We ran r2SCAN+rVV10 on the reaction Si(OH)(OtBu)3 → C12H27O4Si* + H* (by O-H scission; Si(OH)(OtBu)3 = tris(tert-butoxy)(hydroxy)silane) on Ru (0001), bare (1.01 nm² cell) (remark: not checked against measurements) and found that its reaction energy (from the separated reactants to the adsorbed products, with the surface annealed) is -2.84 eV.
We ran HSE06-D3(BJ)//r2SCAN+rVV10 on the reaction O-H* + Ru(tmm)(CO)3 → O-Ru(CO)3(tmm·H)* (Ru(tmm)(CO)3 = tricarbonyl(trimethylenemethane)ruthenium) on amorphous SiO2 with a methylated surface, used as a model of SiOCH, having 2.8 Si-CH3 and 1.4 OH per square nanometer (1.45 nm² cell) (remark: not checked against measurements; one patch of a glass that a learned potential made; the slab may have a lower form) and found that its reaction energy (from the separated reactants to the adsorbed products) is -0.82 eV.
We ran RPBE//rev-vdW-DF2 on the reaction Zn(C2H5)2* + MoF5* → Zn(C2H5)2F* + MoF4* on Mo(110) (remark: this method puts whole depositions too far uphill; a bond is so stretched that an adsorbate may be little more than its pieces) and found that its reaction energy (each species adsorbed separately) is -0.06 eV.